Simulation summary

At the GGA-PBEsol level, the band of the antisymmetric N-H stretch of hydrogen-bonded NH2 bonded to Si (4 modes per cell) at the reacting site before the step N-H* + Hf(NMe2)4 → N-Hf(NMe2)3* + HNMe2 on β-Si3N4(10-10) with 4.5 NH2 and 4.5 NH per nm² (1.3 nm² cell) (remark: not checked against measurements; rough, from few k-points) shows an infrared intensity (per cell, summed over both in-plane directions) of 130 km/mol.

At the LAK on r2SCAN geometries level, a Zn atom (bonded to 4 O at 1.88 to 2.22 Å) in amorphous Ga-Zn mixed oxide with a molar Ga-to-Zn ratio of 2:1 (quenched, defect-free, sample ID 7) (remark: such values missed their lab check; a learned potential made the glass) shows a quadrupole coupling C_Q of ⁶⁷Zn of -30.9 MHz.

According to HSE, a W-on-Hf substitution paired with a Hf vacancy defect (WHf–VHf) in monoclinic hafnia (space group P2_1/c) (charge -3, spin 1/2, about C1 symmetry, nucleus: W with 7 O at 1.81 to 2.31 Å, part of the defect and with the most spin) (remark: transition-metal guests' couplings missed their lab check; much of the isotropic part may be the PAW potential's error; the PAW potential made test molecules' isotropic parts too large; the orbital term is left out, and may be large; the isotropic part lacks core polarization; in a test radical the isotropic part was over 25% off the all-electron value) has a principal ¹⁸³W hyperfine value (smallest in size) of -138 MHz, a principal ¹⁸³W hyperfine value (middle in size) of -160 MHz and a principal ¹⁸³W hyperfine value (largest in size) of -250 MHz.

At the RPBE//r2SCAN+rVV10 level, the ligand transfer F* + TiBr4 → Br* + TiFBr3, which hands Br to a top Ga atom (originally bonded to 3 F and 2 O) on fluorinated β-Ga2O3(010), with 11.6 F per nm² (1.37 nm² cell) (remark: not checked against measurements; the surface is metastable, as it has a lower form) shows an adsorption energy before reaction (negative if bound) of 0.07 eV, a reaction energy (from the separated reactants to the separated products) of -0.60 eV, a reaction energy (from the separated reactants to the adsorbed products, before desorption) of 0.23 eV and a desorption energy of the gaseous product of -0.83 eV.